Calculated properties

MoSSe (P6̄m2), P_Se center, substitution level 1/8
functional: LDA
remark: doubtful
total spin moment per cell: 0.000 μ_B
maximum local spin moment: 0.000 μ_B